## BeGeAs₂ [R3m]
DFT-PBEsol results
average DOS within approximately ±0.4 eV of the Fermi level: 0.074 states/eV per atom

## InGa₅Te₆ [Cm], nanosheet, layer number N = 1
r2SCAN+D3(BJ) results
electron affinity χ: 3.5 eV